First-principles data

According to PET-OMat-S (machine-learned potential), NbIrNiAl in P42/mmc has a lowest optical phonon at the zone centre (negative if imaginary) of -101.0 cm⁻¹.

According to DFT (r2SCAN), KMn2S2 in I4/mmm has an energy of formation of -0.76 eV/atom.

According to DFT (PBEsol), tetragonal TaCo4Al3 in I4/mmm has a net moment of 0.26 μB/atom.

At the r2SCAN+D3(BJ) level, orthorhombic Au2GeSe3 in Cmc21 (+1.5% biaxial strain in the (100) plane, other dimensions held) shows a mean electron mass of 0.38 m_e.

At the DFT (PBEsol) level, hexagonal FeCoZn in P63/mmc shows an energy of formation of 0.08 eV/atom.

According to hybrid DFT (HSE06), Sc3BiO in Pm-3m has a density of states within about 0.2 eV of the Fermi level of 0.854 states/eV per atom.

At the DFT (r2SCAN) level, trigonal Cd3N2 in P-3m1 shows a density of 7.935 g/cm³, a mean distance to the nearest neighbour of 2.334 Å, a lattice constant a of 3.706 Å, a lattice constant c of 6.427 Å and a mean distance from the Cd site to its first shell of neighbours of 2.424 Å. In experiments on Cd3N2 (Ia-3), the density is 7.67 g/cm³.

At the DFT (PBEsol) level, hexagonal Na2Hg2GeSn in P-6m2 shows a density of states within about 0.2 eV of the Fermi level of 0.327 states/eV per atom.